Q: What does revPBE give for orthorhombic Cs2F3H3Mn [No. 42]?
A: The net magnetization is 0.33 Bohr magnetons per atom.

Task: estimate the HSE06 result for orthorhombic K2MnTe2 [No. 72].
Answer: net magnetization 1.00 Bohr magnetons per atom